First-principles data

SevenNet-0 (machine-learned potential) run on (010)-oriented alpha-PbO2-type GeO2 surface (space group Pbcn), 13.5-Å-thick slab finished: surface energy = 1.17 J/m2
PET-OMat-S+D3(BJ) (machine-learned potential) run on (11-20)-oriented WZ AlAs surface, 6.0-Å-thick slab finished: surface energy = 0.91 J/m2
GGA-PBE run on (11-20)-oriented GeSiCSn surface (space group R3m), 7.5-Å-thick slab finished: electron affinity = 4.22 eV
GGA-PBEsol run on Ni4SiGe3 (space group P2_1/m) finished: density = 7.809 g/cm³, mean distance to the nearest neighbour = 2.307 Å, lattice constant c = 11.37 Å, β of the conventional cell = 90.04 °, mean distance from Ni to its 10 nearest neighbours = 2.524 Å
GGA-PBEsol run on (100)-oriented Sr2HfTiO6 surface (space group I4/m), 11.2-Å-thick slab finished: ionization energy = 6.25 eV
PET-OMAD-S (machine-learned potential) run on SnSi2Ge3 (space group P3m1) finished: elastic constant C44 = 26.53 GPa
rSCAN run on rocksalt NbC (space group Fm-3m) (remark: doubtful) finished: density of states within about 0.4 eV of the Fermi level = 0.354 states/eV per atom
WC run on ZrTa2C3 (space group P-3m1), (10-10) surface, 5.6 Å film finished: work function = 4.56 eV
GGA-PBE run on KLaTi2O6 (space group P4/mmm) finished: lattice constant a = 3.931 Å, lattice constant c = 7.882 Å
r2SCAN meta-GGA run on Ti4N4SO (space group Cm) finished: mean electron mass = 1.00 m_e
r2SCAN meta-GGA run on Li2NbBiO6 (space group R3), bismuth-site titanium (Ti_Bi), 1 in every 4 substituted (remark: doubtful: it includes the strain energy of another functional's geometry) finished: substitution energy = -5.92 eV
DFT-LDA run on GeSiP2 (space group Cm) finished: calculated smallest direct gap = 0.310 eV